We ran DFT-LDA on the (11-20) surface of CaGeSeO6 (P312) (7.3 Å film) and found that its electron affinity is 5.12 eV.
We ran PET-OMat-S (machine-learned potential) on Hf2TiC2 (C2/m) and found that its lowest optical phonon at the zone centre (negative if imaginary) is 125.4 cm⁻¹.
We ran GAM on monoclinic Yb$_{2}$OS$_{2}$ (P2$_{1}$/c) (remark: 4f levels left out) and found that its calculated band gap is 2.98 eV.
We ran DFT (PBEsol) on hexagonal EuCdSn (P6$_{3}$mc) and found that its volume is 26.2 Å³/atom.
When a (110)-oriented tetragonal HfPt$_{2}$Au surface (P4/mmm) (9.7 Å thick) is calculated with DFT (PBEsol), the density of states within about 0.2 eV of the Fermi level is 0.380 states/eV per atom.
We ran GAM on neutral $\mathrm{V_{Zn}}$ (8-fold site) in tetragonal Rh$_{2}$PdZn$_{3}$ (P4/mmm) (supercell of 24 atoms) and found that its density of states within about 0.4 eV of the Fermi level is 0.713 states/eV per atom.
We ran r2SCAN+rVV10+SOC on monoclinic Ti$_{2}$TaW$_{2}$Mo$_{4}$ (C2/m) and found that its density of states within about 0.2 eV of the Fermi level is 0.735 states/eV per atom.
When a neutral Te-on-Sb antisite in AuSbTe2 (Cmmm) (32-atom cell, from the pure elements) is calculated with HSE06 hybrid DFT (remark: doubtful: it includes the strain energy of another functional's geometry), the defect formation energy is 0.08 eV.
We ran vdW-DF3-opt1 on a freestanding sheet of beta-TeI (2-layer) and found that its ionization energy is 5.91 eV.
When neutral $\mathrm{Cs_{i}}$ in monoclinic Cs$_{2}$HgI$_{4}$ (P2$_{1}$) (supercell of 28 atoms) is calculated with r2SCAN meta-GGA (remark: doubtful), the net spin moment of the cell is 0.997 μB.
When Ta3NbS8 (Immm) is calculated with HSE06 hybrid DFT (remark: doubtful: the cell and its end members may not have kept one structure), the energy of mixing from NbS2 and TaS2 in the P42/mnm structure is -2.882 meV/atom.
When the (110) surface of Ba5CaMg4 (P4/mmm) (12.2 Å film) is calculated with DFT (PBEsol), the density of states within about 0.2 eV of the Fermi level is 1.226 states/eV per atom.
We ran HSE06 hybrid DFT on monoclinic KZrSe$_{2}$F (P2$_{1}$/m) and found that its energy of formation is -2.17 eV/atom.
When neutral $\mathrm{Au_{Ag}}$ in tetragonal Au$_{5}$AgSb (P4/mmm) (28-atom supercell, referenced to the pure elements) is calculated with PET-MAD-S 1.6 (machine-learned potential), the defect formation energy is 0.13 eV.
We ran DFT (PBEsol) on the (11-20) surface of RbK5P2 (P3m1) (14.1 Å film) (remark: doubtful: the gap is so narrow that the bands may be crossed or inverted) and found that its calculated smallest direct gap is 0.027 eV.
When a neutral C interstitial in Pt2Cu3 (C2/m) (30-atom cell, Cu-rich) is calculated with MS0 (remark: doubtful: it includes the strain energy of another functional's geometry), the defect formation energy is 2.44 eV.
We ran mBEEF on the (11-20) surface of Y2SnN (R-3m) (3.5 Å film) (remark: doubtful: it includes the strain energy of another functional's geometry) and found that its surface energy is 0.82 J/m2.
We ran HSE06 hybrid DFT on Zn8InGa3Mg4 (P-1) and found that its volume is 17.8 Å³/atom.
When rhombohedral Ba$_{2}$Pt$_{6}$BGe (R$\bar{3}$m) is calculated with DFT (PBEsol), the density of states within about 0.4 eV of the Fermi level is 0.313 states/eV per atom.
We ran r2SCAN meta-GGA on a (001)-oriented orthorhombic FeCoNi$_{3}$ surface (Cmcm) (13.9 Å thick) and found that its work function is 4.64 eV.
When a (001)-oriented perovskite CaCrO$_{3}$ surface (7.8 Å thick) is calculated with DFT (PBEsol) (remark: not the ground state), the net moment is 0.40 μB/atom.
When $\mathrm{Si_{Ge}}$ in orthorhombic Cu$_{2}$GeSe$_{3}$ (on 1 of 5 sublattice sites) is calculated with r2SCAN meta-GGA, the lattice constant a is 3.969 Å, the lattice constant b is 11.69 Å, the lattice constant c is 5.537 Å, the mean distance from the doped site to its 4 nearest neighbours is 2.333 Å and the change in volume per atom is -0.728 %.
We ran r2SCAN meta-GGA on a (11$\bar{2}$0)-oriented rhombohedral Sc$_{2}$SbS surface (R$\bar{3}$m) (9.5 Å thick) and found that its mean distance to the nearest neighbour is 2.633 Å, its distance between the film's outermost nuclei is 8.452 Å and its shortest distance between two atoms is 2.516 Å.
We ran r2SCAN meta-GGA on tetragonal Mg$_{3}$Sc$_{4}$Rh (P4/mmm) and found that its energy of formation is -0.30 eV/atom.
We ran B3LYP on neutral $\mathrm{V_{Cl}}$ (site 4 of 6) in triclinic MoNCl$_{3}$ (P$\bar{1}$) (supercell of 40 atoms) and found that its calculated widest gap near the Fermi level is 1.616 eV, its calculated gap between filled and empty levels is 1.323 eV and its net spin moment of the cell is 1 μB.
We ran rVV10 on a freestanding sheet of trigonal AlGeTe$_{3}$ (P$\bar{3}$1m) (1L) and found that its energy of formation is -0.12 eV/atom.
We ran DFT (PBEsol) on monoclinic ordered RbNaCuSb$_{0.5}$P$_{0.5}$ (Pm) and found that its calculated band gap is 0.24 eV.
We ran r2SCAN meta-GGA on orthorhombic Y$_{3}$GaSi$_{3}$ (Imm2) and found that its energy of formation is -0.83 eV/atom.
We ran DFT (PBEsol) on a (100)-oriented tetragonal Ca$_{4}$Zn$_{3}$In surface (I4/mmm) (13.0 Å thick) and found that its surface energy is 0.77 J/m2.
We ran PBEsol+DMFT on VTaO4 (P21/c) and found that its largest lasting moment of a d shell in the paramagnet is 1.945 μB and its largest instantaneous moment of a d shell is 2.154 μB.
We ran MS-PBEl on Sr8BiSb3O2 (Amm2) and found that its mean electron mass is 0.23 m_e.
We ran AM05 on $\mathrm{Cu_{Ni}}$ in tetragonal Ni$_{2}$GaO$_{4}$ (I4$_{1}$/amd) (on 1 of 8 sublattice sites) (remark: doubtful: it includes the strain energy of another functional's geometry) and found that its substitution energy is 0.87 eV.